- dimerized Si(100) (2×1) with a single F chemisorbed on every dimer atom, one impact of a neutral 25 eV Xe atom, perpendicular incidence, path 1.31 Å from one Si lying 2.5 Å below the top and 0.63 Å from a second Si lying 3.9 Å below the top, slab temperature 0 K: r2SCAN meta-GGA (remark: not checked against measurements; a longer run might end differently; one trajectory, not a mean) post-impact energy change, relaxed slab holding the Xe plus departed species at rest, referenced to the pristine slab plus free projectile 10.96 eV